Computed values

gaseous In(allyl)3, name: tris(allyl)indium; G0W0@ωB97X-D3(BJ)//ωB97X-D3(BJ) (remark: not checked against measurements); binding energy of occupied level 2 (counted from the highest, with levels of like energy grouped): 9.5 eV; binding energy of occupied level 3 (counted from the highest, with levels of like energy grouped): 11.0 eV; binding energy of occupied level 4 (counted from the highest, with levels of like energy grouped): 12.4 eV; binding energy of occupied level 5 (counted from the highest, with levels of like energy grouped): 13.1 eV; binding energy of occupied level 6 (counted from the highest, with levels of like energy grouped): 13.8 eV; binding energy of occupied level 7 (counted from the highest, with levels of like energy grouped): 14.4 eV
Ag3Sn (space group Pmmn), D0ₐ-type (b < c < a), shear on the (010) plane in the [001] direction, all other stresses relaxed to zero; r2SCAN; strain energy (at 12.2% shear strain): 21.3 meV/atom; strain energy (at 14% shear strain): 25.8 meV/atom
the aqueous cleavage of the Si-Si bond of SiH(SiH3)2-SiH3 (a cluster model of silicon) by HF2⁻, 4 further explicit waters, etchant at 1 mol/L, associative path; ωB97M-V/C-PCM//B3LYP-D4 (remark: this method missed its lab check; the change with temperature is unreliable); log10 of the Eyring rate per bond in s⁻¹ (80 °C, 1 mol/L of etchant): -6.7
WC (space group P-6m2), Au migration by the vacancy mechanism, on W's site, paired with a vacancy of W; RPBE on r2SCAN geometries (remark: not checked against measurements; activation energies built on it missed their lab check); migration barrier (within the (001) plane): 4.15 eV; upper bound on the migration barrier (in all three dimensions): 4.52 eV; top of the highest hop in which the guest moves (above the lowest guest-vacancy pair): 2.98 eV
reaction Ta(NH2)Cp2* → Ta(NH2)(Cp)* + (Cp)* on N-terminated ε-TaN(10-11); harmonic transition-state theory on RPBE//rev-vdW-DF2; log10 of the forward rate constant in s⁻¹ (200 °C): 11.3; log10 of the forward rate constant in s⁻¹ (300 °C): 11.7; log10 of the forward rate constant in s⁻¹ (400 °C): 11.9; log10 of the backward rate constant in s⁻¹ (300 °C, per site at unit coverages): 4.9
lithium- and phosphorus-codoped wurtzite GaN, with 4.17% and 4.17% of cation sites occupied, respectively, cell relaxed to zero stress, single Ga44Li2P2N48 SQS, lowest-energy polarization inversion path found with no imposed uniformity, 48 f.u.; PBEsol (remark: not checked against measurements); switching barrier: 109.4 meV per formula unit
GaN, Ca–Mn defect pair (Ca_Ga–Mn_Ga), charge -1, spin 2, about Cs symmetry, nucleus: Ga with 4 N at 1.94 to 1.95 Å, 3.12 Å from the atom with the most spin, mean of 2 alike; r2SCAN on HSE06 geometries (remark: the sign means little, as η is near 1); quadrupole coupling eQVzz/h of ⁶⁹Ga: 2.27 MHz
polar orthorhombic (Pca21) HfO2 with La on 6.25% of the cation sites and V on 6.25% of the cation sites, stress-free, one quasi-random Hf28La2V2O64 cell; r2SCAN (remark: not checked against measurements); mean optical permittivity: 4.88
fluorinated monoclinic HfO2(-111), with 18.3 F per nm², then modified (O replaced by 2 F: 2.3 per nm²), recoil ejection of HfF from the surface, kick along the outward normal to the group HfF as a whole, which has 4 Hf-F and 1 Hf-O bonds to the surface and whose Hf lies 2.01 Å below the highest atom, 1.31 nm² cell at 0 K; r2SCAN molecular dynamics (remark: not checked against measurements); outward kinetic energy left to the HfF3 once it has escaped (estimated after a recoil of 11.92 eV): 0.12 eV; outward kinetic energy left to the HfF3 once it has escaped (estimated after a recoil of 13.96 eV): 1.75 eV; outward kinetic energy left to the HfF3 once it has escaped (estimated after a recoil of 17.64 eV): 4.32 eV; outward kinetic energy left to the HfF3 once it has escaped (estimated after a recoil of 29.4 eV): 16.67 eV
Ge(111) whose top-layer Ge atoms each carry one H, etch step Br2(g) → Br (on a further Ge) + Br (on the site's own Ge), with the surface's Ge-Ge and Ge-Ge (the named bond) parted (the first reaction of Br2 near the Ge-Ge back bond of (*Ge)2GeBr2; once the site has reacted with 1 HBr), in-plane supercell area: 1.25 nm2; r2SCAN+rVV10 (remark: not checked against measurements); adsorption energy before reaction (negative if bound): -0.48 eV; reaction energy (from the separated reactants to the product): -0.12 eV
(0001)-oriented 4H-SiC in which every outermost silicon atom carries one hydrogen atom, etch step (*C)3Si• + CF4(g) → (*C)3SiF + CF3(g) (the dangling bond taking F from CF4), lateral cell size: 0.98 nm²; rev-vdW-DF2//r2SCAN+rVV10 (remark: not checked against measurements; on the hexagonally stacked one of this polytype's two terraces); adsorption energy before reaction (negative if bound): -0.13 eV; reaction energy (from the separated reactants to the separated products): -0.99 eV; reaction energy (from the separated reactants to the adsorbed products, before desorption): -1.15 eV; desorption energy of the gaseous product: 0.16 eV
InP (space group F-43m), P vacancy at the P core of the perfect 60° dislocation, Burgers vector 1/2⟨110⟩, line along ⟨110⟩, glide plane (111), core structure: glide set, with a 5/7 ring and a single period, one defect per 16.7 Å of line; HSE06 on r2SCAN geometries (remark: not checked against measurements); most stable charge state (at the core, Fermi level 63% of the way up the gap): 1 e; most stable charge state (in the bulk, Fermi level 63% of the way up the gap): 1 e; transition level above the bulk valence band (+3/+1, in the bulk): 0.28 eV; transition level above the bulk valence band (+1/-1, in the bulk): 1.07 eV